Calculated properties

ferroelectric orthorhombic hafnium oxide, defect pair of hydrogen at an interstitial site and a carbon-on-oxygen substitution, lowest-energy structure taken separately for each charge by r²SCAN (remark: not checked against measurements) → lowest of the three principal elastic dipole components, charge -1, Fermi level pinned to the VBM (positive = lattice dilation) 6.8 eV, intermediate principal value of the elastic dipole tensor (positive = expansive) for charge state -1, Fermi level at the VBM 10.2 eV, largest eigenvalue of the defect force-dipole tensor at charge -1, with the Fermi level at the valence band edge (positive when the defect expands the lattice) 13.5 eV
wurtzite AlN in P63mc, C on N's site next to Li on Al's site, in its lowest form at each charge by DD-r²SCAN (remark: not checked against measurements) → lowest of the three principal elastic dipole components, charge -1, Fermi level pinned to the VBM (positive = lattice dilation) -3.1 eV, intermediate principal value of the elastic dipole tensor (positive = expansive) for charge state -1, Fermi level at the VBM 16.3 eV, largest eigenvalue of the defect force-dipole tensor at charge -1, with the Fermi level at the valence band edge (positive when the defect expands the lattice) 16.3 eV